Calculated properties

We ran r²SCAN + SOC on cubic Mo$_{3}$Cr$_{3}$C (Fd$\bar{3}$m, No. 227) and found that its spin magnetisation is 0.12 T. We ran r2SCAN on orthorhombic Ca$_{2}$MgIn (Cmcm, No. 63) and found that its electrons per atom (filled shells, In 5s) is 1.7, its band centre from the Fermi level (filled shells, In 5s) is -5.46 eV, its electrons per atom (filled shells, In 5p) is 3.7 and its band centre from the Fermi level (filled shells, In 5p) is -1.57 eV. When SrAgGe (P-6m2) is calculated with r2SCAN, the width of hyperbolic range is 0.57 eV and the mean interband ε2 from 800 to 2500 nm is 9.5. We ran r²SCAN+rVV10 shifted to the HSE06 gap on CsAcSnS3 (P21/m) and found that its refractive index at long wavelengths is 2.33, its electronic permittivity is 5.45, its refractive index at 589 nm is 2.52, its birefringence at long wavelengths is 0.362, its birefringence at 589 nm is 0.828 and its onset of direct absorption at 1 per μm is 1.82 eV.